formula, theory, remark, result
"conversion of the ring substituent C(CH)(CH₃) to C(C)(CH₃) in adsorbed cyclo[C(C(CH)(CH₃))CCHC(CH₃)(O)CHCH] by O*, with formation of OH*, on Ru(101̄1)", harmonic transition-state theory on rev-vdW-DF2, this method missed its lab check on barriers, "200 °C forward rate constant per site at unit coverages, log10(k/s⁻¹) -3.9; 300 °C forward rate constant per site at unit coverages, log10(k/s⁻¹) -0.8; 400 °C forward rate constant per site at unit coverages, log10(k/s⁻¹) 1.3; common logarithm of the rate constant of the back reaction in s⁻¹ per site, at 300 °C and unit coverages 2.2"
*AlHCl₂ → *AlHCl + *Cl over Mo(110), harmonic transition-state theory on optB88-vdW//rev-vdW-DF2, the same calculation in rev-vdW-DF2 missed its lab check on barriers; no saddle was found on the path, "log10 of the forward rate constant in s⁻¹ at 200 °C 13.0; log10 of the forward rate constant in s⁻¹ at 300 °C 13.1; log10 of the forward rate constant in s⁻¹ at 400 °C 13.1; common logarithm of the rate constant of the back reaction in s⁻¹ per site, at 300 °C and unit coverages 7.0; log₁₀ of the surface reaction probability per collision from the gas phase at 300 °C 0.0"